DFT results

[r2SCAN meta-GGA] Ga7P4As3 in R3m: density = 4.662 g/cm³, mean distance to the nearest neighbour = 2.379 Å, lattice constant a = 3.919 Å, mean distance from the Ga site to its 4 nearest neighbours = 2.401 Å